With r²SCAN, we obtain for bcc Mo(211) roughened by a two-layer-high mound of about one monolayer of its own atoms (surface cell area 146 Å²) (remark: not checked against measurements) a fraction of reflected electrons with conserved in-plane wavevector of 0.26 and an electron interband reflection coefficient of 0.45.